PET-OMat-S (machine-learned potential) predicts that Ag5NiSn2 in Pmm2, orthorhombic (+1% uniaxial strain along [100]) has a strain energy Es of 0.355 meV/atom and a uniaxial stress σ (positive in tension) of 0.618 GPa.
WC gives SnGeO4 in P2/c, monoclinic (+1% biaxial strain in the (001) plane) a strain energy Es of 2.264 meV/atom and an average in-plane normal stress (+ tensile, − compressive) of 3.273 GPa.
GGA-PBEsol predicts that Ba2SnPbO6 in P4/mmm (-1% biaxial strain in the (100) plane) has a strain energy Es of 2.911 meV/atom and an average in-plane normal stress (+ tensile, − compressive) of -3.023 GPa.
GGA-PBE gives zinc-blende InSb (+2% biaxial strain in the (111) plane) a strain energy Es of 6.812 meV/atom and an average in-plane normal stress (+ tensile, − compressive) of 1.464 GPa.
SevenNet-l3i5 (machine-learned potential) predicts that ZnSiN2 in P21/c, monoclinic (-1.5% biaxial strain in the (001) plane) has a strain energy Es of 4.786 meV/atom and an average in-plane normal stress (+ tensile, − compressive) of -4.630 GPa.
GGA-PBEsol predicts that NiAuSn8 in C222 (-2.25% uniaxial strain along [010], other dimensions held) (remark: doubtful) has a strain energy Es of 4.423 meV/atom.
r2SCAN meta-GGA predicts that Al3InN4 in I4/mmm, tetragonal (+2.4% uniaxial strain along [001], other dimensions held) has a strain energy Es of 6.548 meV/atom and a uniaxial stress σ (positive in tension) of 9.128 GPa.
Stillinger-Weber (force field) predicts that Zn5S3SeTe in Imm2 (-1.5% biaxial strain in the (001) plane, other dimensions held) has a strain energy Es of 6.888 meV/atom and an average in-plane normal stress (+ tensile, − compressive) of -3.446 GPa.
MACE-MPA-0 (machine-learned potential) predicts that monoclinic HfO2 in P21/c, monoclinic (-1.5% biaxial strain in the (100) plane, other dimensions held) has a strain energy Es of 8.436 meV/atom and an average in-plane normal stress (+ tensile, − compressive) of -7.924 GPa.
GFN1-xTB (tight binding) predicts that Ga2AlAs3 in Imm2, orthorhombic (+2% biaxial strain in the (001) plane, other dimensions held) has a strain energy Es of 6.833 meV/atom and an average in-plane normal stress (+ tensile, − compressive) of 2.258 GPa.
SevenNet-0 (machine-learned potential) predicts that tetragonal SrRuO3 in I4/mcm, tetragonal (-1.2% uniaxial strain along [100]) has a strain energy Es of 0.690 meV/atom and a uniaxial stress σ (positive in tension) of -1.475 GPa.
GGA-PBEsol gives Ga4AlAs4Sb in Imm2 (-3.6% uniaxial strain along [001], other dimensions held) a strain energy Es of 10.04 meV/atom and a uniaxial stress σ (positive in tension) of -3.702 GPa.